Computed values

the tantalum molybdenum nitride TaMo$_3$N$_4$ [R$\bar{3}$m] (at a pressure of 1.5 GPa) was studied in r²SCAN, where its density of states within about 0.2 eV of the Fermi energy equals 0.607 states/eV per atom.

Na$_2$SO [P31m] (ε$_{biax}$ = +2% in the (0001) plane, all other strains zero) was studied in GGA-PBE, where its elastic strain energy equals 2.813 meV per atom and its mean in-plane normal stress in the tension-positive convention equals 1.329 GPa.

Within PBE+D3, Sn2SSe3 [P-3m1] (at 1.5 GPa) is found to have a calculated energy band gap of 0.6 eV.

Within DFT-LDA, the strontium iron cobalt oxide Sr$_2$FeCoO$_6$ [Fm$\bar{3}$m] is found to have a density of states within about 0.2 eV of the Fermi energy of 0.417 states/eV per atom, a spin polarization near E$_F$ of -61.45 % and a largest on-site spin moment of 2.523 μB.

Within PBE+D3(BJ), In$_8$Se$_7$S [P3m1] (sheared by +2.25% between the [11$\bar{2}$0] and [0001] axes) is found to have a mean nearest-neighbour distance of 2.644 Å, a shortest S–X distance (X in the first shell) of 2.568 Å and a longest S bond length in the first coordination shell of 2.569 Å.

Within r²SCAN, BaMnSe$_2$O$_7$ [Ama2] is found to have a largest on-site spin moment of 3.910 μB.

the hafnium phosphide Hf$_2$P [P$\bar{6}$2m] was studied in SevenNet-0 (machine-learned potential), where its formation energy from the elements equals -1.0 eV atom⁻¹.

Within r²SCAN, CaCdSi$_2$O$_6$ [C2/c] (fixed CaZnSi$_2$O$_6$ cell) is found to have a static relative permittivity of 8.

Within GGA-PBEsol, Ag2CoSn [P4/nmm] is found to have a density of states within about 0.2 eV of the Fermi energy of 0.468 states/eV per atom.

Within HSE06@PBE, GeSi$_3$ [Cm] (+0.75% uniaxial deformation along [100]) is found to have a calculated E$_g$^dir of 1.274 eV.

Ni$_2$NH [P$\bar{4}$m2] (at a pressure of 4 GPa) was studied in r²SCAN (remark: doubtful), where its density of states within about 0.2 eV of the Fermi energy equals 0.175 states/eV per atom.

Within GGA-PBE, AgSbPCl [Pm] (at a pressure of 1.5 GPa) is found to have a volume per atom of 22 Å^3/atom.

the cesium potassium fluoride CsKF$_2$ [P4/mmm] was studied in DFT-LDA, where its calculated E$_g$^dir equals 4.753 eV.

MnP-type FeAs [Pnma] (ε$_{biax}$ = +2.4% in the (010) plane, all other strains zero) was studied in DFT-LDA, where its magnetic moment equals 0.0 μB/atom.

Within MS2, GeSi$_2$ [P3m1] is found to have a calculated energy band gap of 0.8 eV.

Within AM05, the hafnium tin selenide HfSnSe$_4$ [Cm] is found to have a density of states within about 0.4 eV of the Fermi energy of 0.338 states/eV per atom.

Within r²SCAN, a free-standing 2D crystal of indium gallium sulfide InGaS$_2$ (fixed InGaSe$_2$ cell) is found to have a mean nearest-neighbour distance of 2.483 Å, a vertical distance between the top and bottom atoms of 4.726 Å and a mean distance d$_{avg}$ of the 3 nearest atoms from the S site of 2.483 Å.

the titanium niobium oxide TiNbO$_4$ [P$\bar{4}$m2] was studied in GGA-PBEsol, where its density of states within about 0.2 eV of the Fermi energy equals 0.705 states/eV per atom, its spin polarization near E$_F$ equals 84.00 % and its largest on-site spin moment equals 0.467 μB.

Pb$_4$Sn$_2$Sb$_2$O$_{13}$ [Imm2] was studied in GGA-PBEsol, where its lattice constant a equals 7.476 Å, its unit cell dimension b equals 7.539 Å, its unit cell dimension c equals 10.62 Å, its mass density equals 8.423 g/cm^3 and its mean nearest-neighbour distance equals 2.081 Å.

Within GGA-PBE, the vanadium gallium silicide V$_6$GaSi [Pm$\bar{3}$] (ε$_{biax}$ = +3% in the (001) plane, all other strains zero) is found to have a density of states within about 0.2 eV of the Fermi energy of 1.693 states/eV per atom, a largest on-site spin moment of 0.000 μB and a mean in-plane normal stress in the tension-positive convention of 10.29 GPa.

the strontium calcium niobium oxide SrCaNb$_2$O$_6$ [Fm$\bar{3}$m] was studied in MACE-MPA-0 (machine-learned potential) (remark: without LO-TO splitting), where its highest Γ-point phonon frequency equals 728 cm-1.

Within MACE-MPA-0+D3(BJ) (machine-learned potential), the cadmium zinc selenide Cd$_5$Zn$_3$Se$_8$ [Cm] (remark: without LO-TO splitting) is found to have a highest Γ-point phonon frequency of 222 cm-1.

the nickel iridium zinc silicide NiIrZnSi [F$\bar{4}$3m] (at a pressure of 6 GPa) was studied in GGA-PBE, where its density of states at the Fermi level equals 0.503 states/eV per atom and its average Fermi velocity equals 6.256 10⁵ m/s.

the scandium indium aluminum nitride Sc$_2$InAlN$_4$ [P2/m] was studied in GGA-PBEsol, where its formation energy from the elements equals -1.3 eV atom⁻¹.